Calculated properties

1. CoZn₃Te₅ (#4): r2SCAN+rVV10 volume per atom 26.4 Å³/atom
2. PtPd₂Co₂Fe (#38): DFT (r2SCAN) shear modulus 83 GPa, Young's modulus E 217 GPa
3. BeAu₃ (#63): the learned potential PET-MAD, at its own relaxed structure and not DFT's volume after relaxation with a machine learning potential 15.41 Å³/atom, ML-potential energy of formation for structures optimised with the same potential -0.053 eV per atom, MLIP energy above competing phases (MLIP-relaxed structures) 30 meV atom⁻¹
4. Al₃MnLi₃O₇ (#160): hybrid DFT (HSE06) ΔH_f -2.65 eV per atom
5. Co₂Th (#141): the RPA on the volume (on r2SCAN's orbitals) RPA equilibrium volume 18.52 Å³/atom
6. Co₇Nb₆ mu phase: DFT (r2SCAN) ΔH_f -0.08 eV per atom
7. CaF₂ (#70): DFT (r2SCAN) mass per unit volume 3.31 g/cm³, atomization energy per atom 5.21 eV per atom [observed: CaF2 (Fm-3m): cohesive energy = 1548 kJ/mol (enthalpy of atomization); CaF2 (cubic, Fm-3m): density = 3.18 g/cm³ (293 K)]
8. L11 AgPt (#166): DFT (r2SCAN) ΔH_f -0.08 eV per atom
9. MnCu2 (Pbcm): DFT (r2SCAN) shear modulus 54 GPa, Young's modulus E 141 GPa
10. BaGeB₂O₆ (#167): r2SCAN+rVV10 volume per atom 11.6 Å³/atom
11. Al₂Zn₂PN₅ (#33): r2SCAN+rVV10 magnetization M 0.00 μ_B/atom
12. AgCu₅P₂ (#157): r2SCAN+rVV10 magnetization M 0.00 μ_B/atom
13. Sn₂Ga₂O₅ (#65): r2SCAN+rVV10 volume per atom 16.7 Å³/atom
14. WNbGaS₅ (#1): r2SCAN+rVV10 maximum local magnetic moment 1.06 μ_B, net magnetization 0.00 T, energy change from FM to the most stable non-FM ordering -1 meV per magnetic atom
15. Ni₃EuN₃ (#148): r2SCAN+rVV10 (remark: the magnetic order is undecided) maximum local magnetic moment 6.88 μ_B, net magnetization 0.47 T, modulus of the electron spin polarization P(E_F) 35 %, energy change from FM to the most stable non-FM ordering 0.0 meV per magnetic atom
16. RuBa₃O₅ (#58), no spin: DFT (r2SCAN) volume per atom 16.4 Å³/atom